Simulation summary

orthorhombic YAgInSn [Pmmm]; r²SCAN; G-modulus: 37.5 GPa; tensile modulus: 95.5 GPa; Poisson's ratio: 0.27; density: 7.70 g/cm^3; bulk modulus: 69.6 GPa; A^U: 0.20
triclinic Gd₃CuO₆ [P1̄]; r²SCAN; maximum spin moment within an atomic sphere: 6.85 μ_B